DFT results

Formula & System & Theory & Remark & Intensity-weighted mean harmonic frequency [cm-1] \\
\hline
α-cristobalite SiO2(101) with 4.9 single silanols per nm² & band of the symmetric C-H stretch of CH3 bonded to N (2 modes per cell) at the reacting site after the step O-HfCl3* + Me2NNH2 → O-HfCl2(NHNMe2)* + HCl (earlier: HfCl4 binds at O-H and loses Cl as HCl), 1.6 nm² cell & PBEsol & such values missed their lab check in r2SCAN+rVV10; the product may have lower forms & 2922 \\